Simulation summary

Formula & Space group & Functional & Result \\
\hline
rock-salt ThN & Fm-3m, cubic & r²SCAN & average DOS within approximately ±0.2 eV of the Fermi level 0.470 states/eV per atom; Fermi-surface average of v$_F$ 7.360 10⁵ m/s; G$_H$ 92.63 GPa; Young's modulus (Voigt–Reuss–Hill average) 238.4 GPa; elastic tensor component C$_{11}$ 339.5 GPa; elastic tensor component C$_{12}$ 110.0 GPa \\
IrPdGeSi & Pmn2$_1$, orthorhombic & r²SCAN & average DOS within approximately ±0.2 eV of the Fermi level 0.164 states/eV per atom \\